First-principles data

1. a Si dangling bond (backed by three C) near the interface of nitrided SiO2 on the polar faces of 4H-SiC, 0.7 Å into the 4H-SiC from interface 1, the Si face, (0001), of 4H-SiC against nitrided SiO2, total charge 0, reaction: Si-H + HCl → Si-Cl + H2: DFT (r2SCAN) (remark: one path at one site in one model; the products have a lower arrangement; not checked against measurements) relative energy of the final state (zero = neutral passivated site alone + HCl gas) 1.29 eV